Calculated properties

PBEsol on r²SCAN geometries predicts that amorphous SiOₓ (x = 1.5) containing one interstitial Y atom (defect charge +3, EF at mid-gap, mean over cells (lowest-energy site in each)) (remark: not checked against measurements; the glass is a bond-switching model; the glass settled further in some cells) has a solution energy (against bulk Y) of 2.61 eV and a solution energy (against a free Y atom) of -2.00 eV.

optB86b-vdW on r²SCAN geometries predicts that Mg_Hf in hafnium carbide in #225 (remark: not checked against measurements) has a solution energy (against bulk Mg and bulk Hf) of 4.56 eV.

DFT (r2SCAN) gives Pt_N in TiTaN2 in #141 (ordered alloy) (remark: not checked against measurements) a solution energy (against bulk Pt and N2) of 5.96 eV.

PBEsol on r²SCAN geometries gives Cu_Sc in ScAl in #221 (element-rich limits at μi = μi(pure element) or where a vacancy formation energy reaches zero, other compounds neglected) (remark: not checked against measurements; may not be converged with the cell's size) a solution energy (Sc-rich, Cu from bulk Cu) of 0.84 eV and a solution energy (Al-rich, Cu from bulk Cu) of -0.09 eV.

optB86b-vdW on r²SCAN geometries gives Be_Si in ruthenium monosilicide in #221 (element-rich limits at μi = μi(pure element) or where a vacancy formation energy reaches zero, other compounds neglected) (remark: not checked against measurements; may not be converged with the cell's size) a solution energy (Ru-rich, Be from bulk Be) of -0.96 eV and a solution energy (Si-rich, Be from bulk Be) of -0.36 eV.

DFT (r2SCAN) predicts that V on Si's site in Ti5Si3 in P63/mcm (remark: not checked against measurements) has a solution energy (against bulk V and bulk Si) of 3.08 eV.

DFT (r2SCAN) gives P trapped at a vacancy of Si in TiSi in Pnma (P next to 2 Si and 7 Ti, including the vacancy's formation, P taken from P2 gas, removed Si referred to the pure element) (remark: not checked against measurements) a solution energy (without zero-point energy) of -1.46 eV and a solution energy (with zero-point energy) of -1.42 eV.

r²SCAN+rVV10 predicts that one He atom in In2O3 (amorphous) (min.-energy site, 1 cell, d(center–nearest atom) = 2.28 Å in pristine glass, min. contact d(He···In) = 2.36 Å) (remark: not checked against measurements; a learned potential made the glass) has a solution energy (from the free gas, negative if bound) of 0.45 eV and a zero-point correction to the solution energy of 0.07 eV.